Calculated properties

## BaCaCu4In2 (Pmm2)
DFT (LDA) results
average DOS within approximately ±0.4 eV of the Fermi level: 0.535 states/eV per atom